Calculated properties

Formula  Case  Functional  Remark  Result
Cu(111) (clean surface)  tetrakis(tert-butoxo)hafnium adsorbed on a full inhibitor layer of ethanol (bound by EtOH → C2H5O* + ½ H2; 4.7 per nm²), less one molecule per cell,, 1.48 nm² supercell, gas pressure 10 Pa  transition-state theory on r²SCAN+rVV10  not checked against measurements; with estimated vibrations  log10 of the equilibrium fractional coverage by the intact molecule at 250 °C, ignoring reactions -8.5
surface reaction Al(CH3)2_ads → Al(CH3)_ads + CH3_ads over Rh(111)  -  optB88-vdW//rev-vdW-DF2  this method puts whole depositions too far uphill  surface reaction energy ΔE, each adsorbate in its own cell -0.13 eV
a free-standing (101) film of 4 cation layers cut from polar orthorhombic (Pca21) ZrO2  polar axis c, with 1 × (F⁻ added on the positive face and O replaced by F on the negative face) per 37 Å² cell  one-shot HSE06 on r²SCAN+rVV10 orbitals and geometries  this method missed its lab check; the k-mesh can miss a band edge  ionization energy from the bulk VBM at the positive polar surface 7.91 eV; IE from the bulk valence band edge (P⁻ face) 8.60 eV
amorphous In-Zn-O with In:Zn = 1:1  O atom (neighbours Zn at 1.97 Å (which has 4 O), Zn at 2.04 Å (4 O), Zn at 2.07 Å (4 O), In at 2.12 Å (4 O); 3.04 Å from the defect) at an O vacancy (charge +1; the missing O was bonded to 4 In; nearest metals In at 2.1 Å, In at 2.3 Å, In at 2.4 Å, In at 2.4 Å and Zn at 3.3 Å)  HSE06 on r²SCAN geometries  a learned potential made the glass; it may ionize in a larger cell; this form is never the stable one in HSE06  s-like net spin within the atom's PAW radius 0.007 electrons; n_p↑ − n_p↓ within the atomic PAW sphere 0.046 electrons